r2SCAN+D3(BJ)-ATM+SOC predicts that a neutral Ga vacancy (next to 1 Ga, 1 Ir and 7 Sc) in Sc3IrGa3 in C2/m (42-atom cell, from the pure elements) (remark: doubtful: it includes the strain energy of another functional's geometry) has an energy of formation of 1.7 eV.
r²SCAN gives a neutral vanadium-site vacancy (v<sub>V</sub>) in AuCHf<sub>2</sub>V in #123 (30-site supercell, all Δμ = 0 relative to the elemental phases) an energy of formation of 2.9 eV.
vdW-DF-cx predicts that neutral interstitial Ru (Ru<sub>i</sub>) in RuSiY in #129 (24-site supercell, all Δμ = 0 relative to the elemental phases) (remark: doubtful: it includes the strain energy of another functional's geometry) has an energy of formation of 1.2 eV.
r²SCAN predicts that a neutral N-on-C antisite defect (N<sub>C</sub>) in CMg<sub>2</sub>NZr<sub>4</sub> in #164 (32-site supercell, all Δμ = 0 relative to the elemental phases) has an energy of formation of -1.9 eV.
r²SCAN predicts that a neutral Ti vacancy in Mg2TiO4 in Pbam (28-atom cell, from the pure elements) has an energy of formation of 15.8 eV.
PBEsol gives a neutral N-site vacancy (V<sub>N</sub>) (next to 6 Ti) in CN<sub>4</sub>NbTi<sub>4</sub> in #139 (50-site supercell, all Δμ = 0 relative to the elemental phases) an energy of formation of 2.7 eV.
PBEsol+D3 predicts that a neutral In-site vacancy (V<sub>In</sub>) (next to 1 As and 3 P) in As<sub>5</sub>Ga<sub>5</sub>In<sub>2</sub>P<sub>2</sub> in #8 (42-site supercell, all Δμ = 0 relative to the elemental phases) (remark: doubtful: it includes the strain energy of another functional's geometry) has an energy of formation of 4.0 eV.
HSE06 gives a neutral Cu interstitial in La2PoH4 in R-3m (49-atom cell, from the pure elements) (remark: doubtful: it includes the strain energy of another functional's geometry) an energy of formation of 1.5 eV.
HSE06 gives a neutral Si vacancy in Zr4GaSi in I422 (24-atom cell, from the pure elements) (remark: doubtful: it includes the strain energy of another functional's geometry) an energy of formation of 3.6 eV.
LDA predicts that a neutral P-on-Al antisite defect (P<sub>Al</sub>) (site 2 of 3) in Al<sub>3</sub>NP<sub>2</sub> in #115 (48-site supercell, all Δμ = 0 relative to the elemental phases) (remark: doubtful: it includes the strain energy of another functional's geometry) has an energy of formation of 2.3 eV.
HSE06 predicts that a neutral Sb-site vacancy (V<sub>Sb</sub>) in AsB<sub>3</sub>PSb in #8 (36-site supercell, all Δμ = 0 relative to the elemental phases) (remark: doubtful: it includes the strain energy of another functional's geometry) has an energy of formation of 4.8 eV.
HSE06 predicts that a neutral Ga-site vacancy (V<sub>Ga</sub>) in Ca<sub>2</sub>Cu<sub>3</sub>Ga in #194 (36-site supercell, all Δμ = 0 relative to the elemental phases) (remark: doubtful: it includes the strain energy of another functional's geometry) has an energy of formation of 2.1 eV.
r2SCAN+SOC predicts that a neutral S vacancy (site 2 of 8) in a sheet of TiMo4S8Se2 (30-atom cell, from the pure elements) (remark: doubtful: it includes the strain energy of another functional's geometry) has an energy of formation of 2.8 eV.
mBEEF gives a neutral Nb-on-W antisite defect (Nb<sub>W</sub>) (site 2 of 2) in MoNbSe<sub>8</sub>W<sub>2</sub> in #8 (24-site supercell, all Δμ = 0 relative to the elemental phases) (remark: doubtful: it includes the strain energy of another functional's geometry) an energy of formation of -1.0 eV.
r²SCAN gives a neutral Bi-on-Te antisite (site 3 of 3) in Sn4BiTe5 in R-3m (30-atom cell, from the pure elements) an energy of formation of 0.2 eV.
r2SCAN+D4 gives a neutral La-site vacancy (V<sub>La</sub>) (site 1 of 2) in BaLa<sub>5</sub>S<sub>8</sub> in #82 (28-site supercell, all Δμ = 0 relative to the elemental phases) (remark: doubtful: the cell, or its vacuum, may be too small for this result) an energy of formation of 4.7 eV.
HSE06 predicts that a neutral Si-site vacancy (V<sub>Si</sub>) (site 2 of 6) in Si<sub>6</sub>Sn in #12 (supercell of 42 atoms, under tin-rich conditions) (remark: doubtful: it includes the strain energy of another functional's geometry) has an energy of formation of 3.9 eV.
HSE06 gives a neutral Co-on-Rh antisite defect (Co<sub>Rh</sub>) in CoRhTaZn in #119 (32-site supercell, all Δμ = 0 relative to the elemental phases) (remark: doubtful: it includes the strain energy of another functional's geometry) an energy of formation of 1.7 eV.
LDA gives a neutral Ge-on-Se antisite defect (Ge<sub>Se</sub>) in CdGeSe<sub>4</sub>Tl<sub>2</sub> in #121 (32-site supercell, all Δμ = 0 relative to the elemental phases) (remark: doubtful: it includes the strain energy of another functional's geometry) an energy of formation of 2.4 eV.
PET-OMat-S (machine-learned potential) predicts that a neutral Ni-on-Mg antisite defect (Ni<sub>Mg</sub>) in C15b MgNi<sub>4</sub>Pr (24-site supercell, all Δμ = 0 relative to the elemental phases) has an energy of formation of 1.2 eV.
r²SCAN gives a neutral Zn-on-Te antisite defect (Zn<sub>Te</sub>) (next to 3 Cd and 1 Zn) in Cd<sub>4</sub>S<sub>5</sub>Te<sub>3</sub>Zn<sub>4</sub> in #156 (48-site supercell, all Δμ = 0 relative to the elemental phases) an energy of formation of 2.1 eV.
BEEF-vdW gives a neutral La-on-Ca antisite in CaLa3Se4 in Pm-3m (32-atom cell, from the pure elements) (remark: doubtful: it includes the strain energy of another functional's geometry) an energy of formation of -0.1 eV.
HSE06 predicts that a neutral C-on-N antisite defect (C<sub>N</sub>) (next to 5 Nb and 1 Ta) in CN<sub>5</sub>Nb<sub>4</sub>Ta<sub>2</sub> in #12 (36-site supercell, all Δμ = 0 relative to the elemental phases) (remark: doubtful: it includes the strain energy of another functional's geometry) has an energy of formation of 1.2 eV.
r2SCAN+D3(BJ)-ATM predicts that a neutral Sc-site vacancy (V<sub>Sc</sub>) (8-fold site) in AgPdPt<sub>2</sub>Sc<sub>4</sub> in #166 (32-site supercell, all Δμ = 0 relative to the elemental phases) has an energy of formation of 2.1 eV.
PET-MAD-S 1.6 (machine-learned potential) gives a neutral Au-on-Mg antisite defect (Au<sub>Mg</sub>) (site 1 of 2) in Au<sub>12</sub>InMg<sub>3</sub> in #123 (32-site supercell, all Δμ = 0 relative to the elemental phases) an energy of formation of 1.5 eV.
r²SCAN predicts that a neutral Rb vacancy (4-fold site) in Rb4NiO4 in C2/m (36-atom cell, from the pure elements) (remark: doubtful: it includes the strain energy of another functional's geometry) has an energy of formation of 2.2 eV.
HSE06 predicts that a neutral Br-site vacancy (V<sub>Br</sub>) in a sheet of Br<sub>2</sub>FY (36-site supercell, all Δμ = 0 relative to the elemental phases) has an energy of formation of 4.3 eV.
HSE06 gives a neutral In vacancy (site 2 of 2) in In3GaSb4 in C2 (24-atom cell, from the pure elements) (remark: doubtful: it includes the strain energy of another functional's geometry) an energy of formation of 0.8 eV.
LDA gives a neutral Ge-site vacancy (V<sub>Ge</sub>) (site 5 of 6) in Ge<sub>6</sub>Se<sub>7</sub>Sn<sub>2</sub>Te in #6 (32-site supercell, all Δμ = 0 relative to the elemental phases) (remark: doubtful: it includes the strain energy of another functional's geometry) an energy of formation of 1.3 eV.
PBEsol predicts that a neutral Se vacancy in K2PdSe2 in Immm (35-atom cell, from the pure elements) (remark: doubtful: it relaxed to a cell whose proportions differ from the given one's by over 8%) has an energy of formation of 2.4 eV.
HSE06 gives a neutral N-site vacancy (V<sub>N</sub>) in MgNZr<sub>3</sub> in #221 (35-site supercell, all Δμ = 0 relative to the elemental phases) (remark: doubtful: it includes the strain energy of another functional's geometry) an energy of formation of 4.5 eV.
PET-OMat-S (machine-learned potential) gives a neutral Se-site vacancy (V<sub>Se</sub>) (site 1 of 3) in a sheet of Hf<sub>3</sub>S<sub>5</sub>Se<sub>3</sub>Ti (36-site supercell, all Δμ = 0 relative to the elemental phases) an energy of formation of 1.8 eV.